1. In6N5As (Cm), neutral N vacancy (site 3 of 3), 36-atom cell, from the pure elements: HSE (remark: doubtful: it includes the strain energy of another functional's geometry) E$_{form}$ 0.80 eV